Computed values

r2SCAN predicts that Nb2Ag (P4/nmm) has a density of states N(E) averaged over approximately E$_{F}$ ± 0.2 eV of 0.763 states/eV per atom.
r2SCAN gives Co4Al3Si (P4/mmm) (at 10 GPa) a density of states N(E) averaged over approximately E$_{F}$ ± 0.2 eV of 0.289 states/eV per atom, a spin polarization P close to the Fermi level of 58.51 %, a largest on-site spin moment of 0.694 Bohr magnetons and a local orbital moment on the most magnetic species of 0.007 Bohr magnetons.
r2SCAN gives tetragonal Co$_{3}$AgAl$_{4}$ (P4/mmm) (at 6 GPa) a density of states N(E) averaged over approximately E$_{F}$ ± 0.2 eV of 0.438 states/eV per atom.
OFR2 gives Y3O2 (R-3m) (remark: doubtful: the average over energy may be far from the value at the Fermi level itself, and can even change the other way) a density of states N(E) averaged over approximately E$_{F}$ ± 0.2 eV of 0.782 states/eV per atom.